DFT results

| Formula | Case | Method | Remark | b(⁹¹Zr) (axial hf coupling, A∥ = a + 2b) [MHz] |
|---|---|---|---|---|
| baddeleyite (zirconia) | defect pair of gallium at the zirconium position and titanium at the zirconium position, charge 0, spin 1/2, about C1 symmetry, nucleus: Zr with 7 O at 2.05 to 2.23 Å, 2.15 Å from the atom with the most spin | PBEsol on HSE06 geometries | hardly checked against measurements for such a metal; a lower, rearranged state exists; the isotropic part lacks core polarization | -0.17 |